First-principles data

rhombohedral GaPO4 (R-3, #148) by r²SCAN => mean Ga Bader volume 8.7 Å3, mean P Bader volume 2.7 Å3, mean O Bader volume 17.7 Å3
Li4V2OF7 (Cm) by r2SCAN+U => mean Li Bader volume 3.1 Å3, mean V Bader volume 8.9 Å3, mean O Bader volume 15.2 Å3, mean F Bader volume 14.5 Å3